Simulation summary

* amorphous Ga-Zn oxide (Ga:Zn = 1:5), O atom (bonded to 1 Ga and 2 Zn; 3.89 Å from the defect) at interstitial H (charge -1; as a hydroxyl; nearest metals Zn at 2.5 Å, Zn at 2.5 Å, Zn at 2.6 Å, Zn at 2.6 Å and Zn at 3.1 Å): LAK on r2SCAN geometries (remark: such values missed their lab check; a learned potential made the glass; metals trap two of the electrons, and in HSE06 such forms are almost never as stable as charge +1; includes a lasting rearrangement of the glass) ¹⁷O quadrupolar coupling constant C_Q 4.60 MHz
* amorphous In-Ga-Zn oxide (In:Ga:Zn = 2:1:1), H atom (neighbours Zn at 1.62 Å (which has 3 O), Ga at 1.83 Å (4 O); nearest O at 2.45 and 2.65 Å) at interstitial H (charge -1; as H on metal; nearest metals Zn at 1.6 Å, Ga at 1.8 Å, In at 3.0 Å, In at 3.2 Å and Zn at 3.3 Å): LAK on r2SCAN geometries (remark: such values missed their lab check, which had only other elements; a learned potential made the glass; usually not the lowest form at this charge) ²H quadrupole coupling C_Q (eQV_zz/h) 0.081 MHz, asymmetry parameter η of the electric field gradient tensor 0.03
* fluorine-on-oxygen substitutional defect in amorphous indium-gallium-zinc oxide (In:Ga:Zn molar ratio of 1:4:1), EF = EC, μ = ½E(F2) and ½E(O2), site with original d(O–Ga) = 1.82 Å, d(O–Zn) = 1.96 Å, d(O–In) = 2.08 Å: DD-PBE0 (remark: a learned potential made the glass; not checked against measurements; one site in one model) ΔEf (charge +1) 0.07 eV, ΔEf (charge -1) -0.09 eV
* gas-phase dissociation GaMe2(NHMe) → GaMe2 + NHMe: B2GP-PLYP-D3(BJ)//ωB97X-D3(BJ) (remark: not checked against measurements) bond dissociation energy (BDE) at 0 K 3.70 eV
* wurtzite Al0.75Sc0.25N with La on 16.7% of the cation sites, (0001) film at -1% biaxial strain, one quasi-random Al28Sc12La8N48 cell, uniform polarization reversal through the layered hexagonal structure: LDA (remark: not checked against measurements) ferroelectric switching barrier 322.6 meV per formula unit, ΔE between final and initial polarization states, E_final − E_initial, with dopants kept on their original sites -7.1 meV per formula unit, half of the polarisation reversal 2P_s along the c-axis 109.6 μC/cm2
* tetragonal BaTiO3 (P4mm), Ru on Ba's site: G0W0@r2SCAN + r2SCAN relaxation energies (remark: the perfect host is probably unstable at 0 K; less sure for a partly filled d or f shell; a charge may not be stable; the host's gap is unsure; not converged with the cell's size; not checked against measurements) transition level ε(−1/−2) measured from the VBM 3.13 eV
* amorphous Al2O3 with 7.2 OH per nm², reaction O-H* + SiH2Cl2 → O-SiH2Cl* + HCl, 1.11 nm² cell, gas at 10 Pa: transition-state theory on HSE06-D3(BJ)//r2SCAN+rVV10 (remark: r2SCAN+rVV10 missed its lab check on sticking probabilities; includes a surface proton's move; one patch of a glass that a learned potential made; other bonds change too; the saddle covers only part of the step; the slab has a lower form) Arrhenius activation energy of the reaction from the adsorbed state at 250 °C 0.19 eV, lg(k/s⁻¹) for the reaction starting from the adsorbed state, 250 °C 10.9
* diamond cubic Si (Fd-3m), Pt_Si–C_Si complex, -1 charge state, S = 1/2, symmetry close to Cs: PBEsol on HSE06 geometries summed spin population Σρ(C) 0.02 electrons, summed spin population Σρ(Pt) 0.14 electrons, summed spin population Σρ(Si) 0.84 electrons
* amorphous InGaZnO4 of low density (5.53 g/cm³), Ga atom (bonded to 4 O; to 5 O without the defect; 2.46 Å from the defect) at an O vacancy holding one H (charge +1; as H on metal; the missing O was bonded to 3 Ga and 1 Zn; nearest metals Ga at 2.1 Å, Zn at 2.2 Å, Ga at 2.4 Å, Ga at 2.5 Å and Ga at 3.1 Å): HSE06 on r2SCAN geometries (remark: such values missed their lab check; a learned potential made the glass; the structure isn't a minimum in HSE06) ⁷¹Ga quadrupole coupling C_Q (eQV_zz/h) 12.9 MHz
* a-SiO2 surface at a coverage of 4.1 OH/nm², band of the rock of CH3 bonded to Si (mixed with the antisymmetric Si-C stretch of CH3 bonded to Si; the 2nd highest in wavenumber of 3 such; 2 modes per cell) at the reacting site after the step O-H* + SiMe3Cl → O-SiMe3* + HCl, 1.5 nm² surface cell: r2SCAN+rVV10 (remark: one small patch, and a learned potential made the glass; the product may have lower forms) share of the assigned vibration in the band 65 %
* amorphous HfO2 with 6.7×10¹⁴ OH/cm², reaction [C2H2N3]* + Hf(NMe2)4 → NMe2* + [C2H2N3]Hf(NMe2)3* (Hf(NMe2)4 = tetrakis(dimethylamido)hafnium) at a full inhibitor layer of 1,2,4-triazole (bound by triazole + OH* → C2H2N3* + H2O; 4.2 per nm²), less one molecule per cell,, surface cell area 1.19 nm²: optB88-vdW//r2SCAN+rVV10 (remark: not checked against measurements; from a constrained structure, not a true saddle; one patch of a glass that a learned potential made) ETS − E(separated reactants) -0.18 eV, activation barrier relative to the adsorbed state 1.18 eV
* N interstitial within a freestanding 2H-WS2 monolayer: HSE06 (remark: the same atoms are lower as another defect; such values missed their lab check) transition level ε(0/−1) measured from the VBM 1.71 eV, transition level ε(0/−1) measured down from the CBM 0.66 eV, defect level ε(0/-1) with respect to the vacuum level -4.41 eV